At the DFT-LDA level, neutral V_Ge (site 1 of 3) in ordered Ge1.5Si1.5N4 (#9) (pure-element reservoirs, 28-atom supercell) (remark: doubtful: it includes the strain energy of another functional's geometry) shows a formation energy of 7.76 eV. At the DFT-LDA level, a (11-20) slab of Al2In3P4Sb (#160) (film 4.1 angstroms in thickness) shows an ionization potential of 5.69 eV. According to GGA-PBEsol, Cu substituting for Rh in V4Rh4Co (I4/mmm) (1 in 12) has a substitution energy of 1.01 eV. At the GGA-PBEsol level, a (11-20) slab of CeBaN2 (#194) (film 5.5 angstroms in thickness) shows an ionization potential of 1.89 eV.